Task: estimate the HISS result for PdFe$_2$Cu$_2$Ni$_2$ (P-1).
Answer: magnetic moment 1.23 Bohr magnetons per atom

Task: estimate the rev-vdW-DF2 result for a free-standing 2D crystal of YFBr$_2$ (P6$_3$/mmc) (3L).
Answer: computed smallest valence-to-conduction band gap at the same k-point 3.803 eV

Task: estimate the r²SCAN+rVV10+SOC result for a HfPd$_2$Cu(110) slab (P4/mmm) (4.7 Å thick) (remark: doubtful: it includes the strain energy of another functional's geometry).
Answer: surface energy per unit area 1.77 J m-2

Q: What does BEEF-vdW give for ordered RhPSe$_{0.75}$S$_{0.25}$ (R3)?
A: The electron band mass is 0.52 m₀.

Task: estimate the PBEsol+DMFT result for Sr$_4$FeSbO$_8$ (Cmmm) (remark: not the ground state).
Answer: maximum dynamically screened moment of a d shell in the paramagnetic state 4.683 μ_B and highest instantaneous on-site magnetic moment of the d electrons 4.713 μ_B

Task: estimate the PET-MAD-S 1.6 (machine-learned potential) result for Sn substituting for Ga in AgCu2GaS4 (I-42m) (1 in 4).
Answer: ΔE$_{sub}$ 0.52 eV

Task: estimate the rev-vdW-DF2 result for the (101) surface of TaNb2Si2 (P4/mbm) (12.3 Å film).
Answer: electronic density of states near the Fermi level (within about 0.2 eV) 0.620 states/eV per atom

Q: What does r²SCAN give for N incorporated on the O sublattice (site 2 of 3) in BaSn$_2$O$_3$ (Pca2$_1$) (sublattice concentration 1/12)?
A: The ΔE$_{sub}$ is 4.18 eV.

Q: What does PBEsol give for MnRh$_5$ (P4/mmm)?
A: The electronic density of states near the Fermi level (within about 0.4 eV) is 1.154 states/eV per atom and the maximum spin magnetic moment on a single atom is 2.621 μ_B.

Q: What does r²SCAN give for Te substituting for S (site 6 of 6) in Cd4Hg3S6Se (P1) (1 in 12)?
A: The computed widest band gap in the vicinity of the Fermi level is 0.507 eV and the computed HOMO-LUMO energy gap ΔE$_{HL}$ is 0.507 eV.

Task: estimate the HSE06 result for MgScCu$_2$Ga$_2$ (P-3m1).
Answer: electronic density of states near the Fermi level (within about 0.4 eV) 0.341 states/eV per atom

Task: estimate the EV93 result for an YAgSe$_2$(001) slab (P2$_1$2$_1$2$_1$) (20.4 Å thick).
Answer: EA 3.92 eV

Task: estimate the mTASK result for CaLa$_4$Au$_5$ (P4/mmm).
Answer: computed bandgap 0.00 eV

Q: What does r²SCAN give for a RbHS(100) slab (Cmcm) (4.9 Å thick)?
A: The ionization potential (IP) is 4.69 eV.

Task: estimate the HSE06 result for F incorporated on the N sublattice in CuBC$_4$N$_4$ (P-43m) (sublattice concentration 1/16) (remark: doubtful).
Answer: computed widest band gap in the vicinity of the Fermi level 2.943 eV

Q: What does r²SCAN give for Zr2Ir2Al3Ga (Cm)?
A: The electronic density of states near the Fermi level (within about 0.4 eV) is 0.457 states/eV per atom and the alloy formation enthalpy from the Cmcm parent compounds ZrIrGa$_2$ and ZrIrAl$_2$ is -2.826 meV/atom.

Q: What does HSE06 give for an ordered In$_2$S$_{1.5}$Se$_{1.5}$(100) slab (C2) (9.8 Å thick)?
A: The computed bandgap is 1.57 eV.

Q: What does vdW-DF2 give for ordered Hf$_2$Ga$_{0.5}$Al$_{0.5}$N (P-6m2)?
A: The electronic density of states near the Fermi level (within about 0.4 eV) is 0.328 states/eV per atom.

Task: estimate the HISS result for Sc substituting for V in V (Im-3m) (1 in 32).
Answer: electronic density of states near the Fermi level (within about 0.4 eV) 0.878 states/eV per atom

Q: What does PBEsol give for BaSe$_2$ (C2/c)?
A: The average Se nearest-neighbor distance is 2.445 Å.

Q: What does r²SCAN+rVV10 give for an ordered W$_{1.5}$Mo$_{0.5}$Cr(101) slab (P4/mmm) (5.8 Å thick)?
A: The E$_{vac}$ − E$_F$ is 4.31 eV.

Task: estimate the r²SCAN result for Mn incorporated on the Co sublattice in Fe$_3$CoP$_4$ (Pm) (sublattice concentration 1/4) (remark: doubtful).
Answer: ΔE$_{sub}$ 0.18 eV

Q: What does PBEsol give for neutral interstitial O in In$_2$AlAs$_3$ (P-3m1) (24 atoms/cell)?
A: The greatest distance moved by any host atom is 0.585 Å.

Task: estimate the r²SCAN+D3(BJ) result for Te substituting for As (site 2 of 2) in In2Al3As4Sb (I-4m2) (1 in 12) (remark: doubtful: it includes the strain energy of another functional's geometry).
Answer: ΔE$_{sub}$ 1.23 eV

Q: What does HSE06 give for Cr incorporated on the Mo sublattice in MoNiP (Pnma) (sublattice concentration 1/8) (remark: doubtful)?
A: The ΔE$_{sub}$ is -0.29 eV.

Task: estimate the rev-vdW-DF2 result for Zr$_3$Nb$_2$MoN$_6$ (P-6m2).
Answer: electronic density of states near the Fermi level (within about 0.4 eV) 0.445 states/eV per atom

Q: What does HISS give for a Co$_3$PdNi$_2$(110) slab (P4/mmm) (3.5 Å thick)?
A: The computed bandgap is 0.00 eV.

Q: What does HISS+SOC give for La$_4$CoBi$_2$ (Cmmm)?
A: The V/N is 30.8 Å³ per atom.

Task: estimate the PBEsol result for a neutral Cu interstitial in Cs2KTiF6 (Fm-3m) (30-atom cell).
Answer: greatest distance moved by any host atom 2.312 Å

Task: estimate the PBEsol result for Rh$_4$Cu$_5$ (I4/mmm).
Answer: E$_f$ 0.08 eV/atom

Q: What does TM give for a neutral vacancy on the Pt sublattice (next to 12 Pt) in Pt$_7$Ag (Fm-3m) (32 atoms/cell)?
A: The electronic density of states near the Fermi level (within about 0.4 eV) is 1.133 states/eV per atom.

Q: What does r²SCAN give for Nb2NiPt (C2/m) (remark: doubtful: the cell and its end members may not have kept one structure)?
A: The alloy formation enthalpy from the Pmma parent compounds NbPt and NbNi is 15.57 meV/atom.